{"compound": "zinc blende boron monophosphide", "system": "boron-site arsenic", "method": "DD-RSH-CAM", "remark": "this charge state isn't settled", "nearest-neighbor As-P distance (charge state +1) [Å]": 2.24, "off-center displacement of As (charge state +1) [Å]": 0.02, "nearest-neighbor As-P distance (charge state 0) [Å]": 2.26, "off-center displacement of As (charge state 0) [Å]": 0.08}
{"compound": "zinc-blende InP", "space_group": "F-43m", "system": "As on In's site", "method": "HSE06", "nearest-neighbor As-P distance (charge state +2) [Å]": 2.38, "off-center displacement of As (charge state +2) [Å]": 0.00}
{"compound": "zinc-blende GaP", "space_group": "F-43m", "system": "interstitial As", "method": "r2SCAN", "remark": "the guest may have taken a host atom's site", "nearest-neighbor As-P distance (charge state +2) [Å]": 2.44, "nearest-neighbor As-P distance (charge state +1) [Å]": 2.41}
{"compound": "cubic aluminium phosphide", "system": "arsenic interstitial", "method": "r2SCAN", "nearest-neighbor As-P distance (charge state +1) [Å]": 2.27, "nearest-neighbor As-P distance (charge state 0) [Å]": 2.28, "nearest-neighbor As-Al distance (charge state -1) [Å]": 2.26}